At the r2SCAN+D3(BJ) level, NbTiMoS6 in P3m1 (+1% biaxial strain in the (0001) plane) shows an ε_⊥ (normal to the (0001) plane) of -0.389 %.
At the r2SCAN meta-GGA level, MoGa2 in P6222 (-0.75% biaxial strain in the (0001) plane) shows an ε_⊥ (normal to the (0001) plane) of 0.251 %.